Computed values

Q: What does PBEsol give for RhV [#65] (remark: without LO-TO splitting)?
A: The highest-frequency Γ mode without LO–TO splitting is 310 cm^-1.

Task: estimate the PBEsol result for BaGeN₂ [#129] (remark: without LO-TO splitting).
Answer: highest-frequency Γ mode without LO–TO splitting 687 cm^-1